Calculated properties

Compound  Symmetry  Method  Distance to the next valence band of its spin [eV]
FrTiSe2  C2/c  r²SCAN+rVV10  0.01
MgVO2  R-3m  r²SCAN+U  0.00
cubic Sr2FeTaO6  Fm-3m  r²SCAN+U  0.00
triclinic AgMnS2  P-1  r²SCAN  0.37
monoclinic RbMnInCl4  P2_1/m  r²SCAN+U+rVV10  0.04
triclinic Bi3O2(PO4)2  P-1  r²SCAN  0.00
tetragonal Ba2YMoO6  I4/mmm  r²SCAN+U  0.16
hexagonal CuF3  P6_322  r²SCAN  0.15
monoclinic Na2OsBr6  P2_1/c  r²SCAN+rVV10  0.00
Rb2TaCl6  I4/mmm  r²SCAN+rVV10  2.99
CuMg30ZnO32  P4/mmm  r²SCAN  0.51
tetragonal Sr2TaMoO6  I4/m  r²SCAN+U  0.27
cubic Sr2MnSnO6  Fm-3m  r²SCAN+U  0.00
monoclinic ordered Na1.5Li0.5MnO3  C2/m  r²SCAN+U  0.20
LiLuMnO3  Cmcm  r²SCAN+U  0.00
Ba2Ru3O8  C2/m  r²SCAN  0.00